First-principles data

According to r2SCAN with HSE06 band edges, lanthanum at the calcium position in TiSc2CaO6 [R3] (at the chemical potential limit most favorable to the defect) (remark: further charges may be stable) has a defect formation energy at mid-gap of -0.57 eV. According to r2SCAN+rVV10 with HSE06 band edges, chromium at the antimony position in SrSb2F12 [P-1] (at the chemical potential limit most favorable to the defect) has a defect formation energy at mid-gap of 0.23 eV. According to r2SCAN with HSE06 band edges, vanadium at the magnesium position in cubic magnesium nitride (at the chemical potential limit most favorable to the defect) (remark: further charges may be stable) has a defect formation energy at mid-gap of -0.44 eV. According to r2SCAN with HSE06 band edges, oxygen at the nitrogen position in TiMg3SrN4 [I41/a] (16f site at (0.08, 0.08, 0.94), most favorable growth conditions for the defect) (remark: further charges may be stable) has a defect formation energy at mid-gap of 0.16 eV. At the r2SCAN with HSE06 band edges level, arsenic at the zinc position in B4 zinc(II) oxide (at the chemical potential limit most favorable to the defect) shows a defect formation energy at mid-gap of 0.20 eV. According to r2SCAN with HSE06 band edges, the titanium self-interstitial in ordered Zr0.75Ti0.25O2 [I-42m] (at the chemical potential limit most favorable to the defect) (remark: further charges may be stable) has a defect formation energy at mid-gap of -0.84 eV. According to r2SCAN with HSE06 band edges, gadolinium at the titanium position in TiAl4O8 [C2/m] (at the chemical potential limit most favorable to the defect) (remark: further charges may be stable) has a defect formation energy at mid-gap of 3.35 eV. According to r2SCAN with HSE06 band edges, sodium at the barium position in barium sulfate (BaSO4) [Pnma] (at the chemical potential limit most favorable to the defect) (remark: further charges may be stable) has a defect formation energy at mid-gap of -1.02 eV. At the r2SCAN with HSE06 band edges level, W on Nb's site in Sc11Nb3O24 [P1] (site 1a at 0.51 0.32 0.65, in the growth that favours it most) (remark: further charges may be stable) shows a defect formation energy at mid-gap of -0.97 eV. According to r2SCAN with HSE06 band edges, cobalt at the tungsten position in Aurivillius-phase W2Bi2O9 [Pbcn] (at the chemical potential limit most favorable to the defect) (remark: further charges may be stable) has a defect formation energy at mid-gap of 3.35 eV. According to r2SCAN with HSE06 band edges, the calcium self-interstitial in wollastonite-2M (calcium metasilicate) (at the chemical potential limit most favorable to the defect) (remark: further charges may be stable) has a defect formation energy at mid-gap of 0.51 eV. According to r2SCAN with HSE06 band edges, vanadium at the hafnium position in HfBaN2 [P4/nmm] (at the chemical potential limit most favorable to the defect) has a defect formation energy at mid-gap of 0.56 eV. According to r2SCAN with HSE06 band edges, europium at the gallium position in wurtzite gallium(III) nitride [P63mc] (at the chemical potential limit most favorable to the defect) has a defect formation energy at mid-gap of 2.28 eV. According to r2SCAN with HSE06 band edges, beryllium at the hafnium position in hafnia (HfO2) [Pca21] (at the chemical potential limit most favorable to the defect) (remark: further charges may be stable) has a defect formation energy at mid-gap of 1.00 eV. According to r2SCAN with HSE06 band edges, silicon at the vanadium position in tetragonal scheelite BVO (at the chemical potential limit most favorable to the defect) (remark: further charges may be stable) has a defect formation energy at mid-gap of 0.62 eV. According to r2SCAN with HSE06 band edges, O on N's site in Mg2TaN3 [C2/m] (site 8j at 0.25 0.17 0.27, in the growth that favours it most) (remark: further charges may be stable) has a defect formation energy at mid-gap of -0.38 eV. At the r2SCAN with HSE06 band edges level, Ni on Mg's site in MgCdO2 [R3m] (in the growth that favours it most) (remark: further charges may be stable) shows a defect formation energy at mid-gap of 0.34 eV. At the r2SCAN with HSE06 band edges level, calcium at the lanthanum position in hexagonal lanthana (at the chemical potential limit most favorable to the defect) (remark: further charges may be stable) shows a defect formation energy at mid-gap of -0.22 eV. At the r2SCAN with HSE06 band edges level, barium at the gold position in Ga2AuCuO4 [P-6m2] (at the chemical potential limit most favorable to the defect) (remark: further charges may be stable) shows a defect formation energy at mid-gap of 2.42 eV. At the r2SCAN with HSE06 band edges level, cobalt at the zinc position in ZnBaAsF [P4/nmm] (at the chemical potential limit most favorable to the defect) shows a defect formation energy at mid-gap of 0.40 eV. According to r2SCAN with HSE06 band edges, tungsten at the tantalum position in TaSrF7 [P21/m] (at the chemical potential limit most favorable to the defect) (remark: Its formation energy is below zero at every Fermi level, so either the crystal takes up this defect in bulk, or a competing phase that would limit it isn't listed) has a defect formation energy at mid-gap of -1.10 eV. According to r2SCAN with HSE06 band edges, iron at the magnesium position in Mg2Ge3O8 [C2/m] (at the chemical potential limit most favorable to the defect) has a defect formation energy at mid-gap of -0.35 eV. At the r2SCAN+rVV10 with HSE06 band edges level, manganese at the indium position in InSb2S4Cl [C2/m] (at the chemical potential limit most favorable to the defect) shows a defect formation energy at mid-gap of 0.39 eV. According to r2SCAN with HSE06 band edges, thulium at the hafnium position in Hf2CN4 [P-3m1] (equilibrated with the crystal's decomposition phases) has a defect formation energy at mid-gap of 0.69 eV.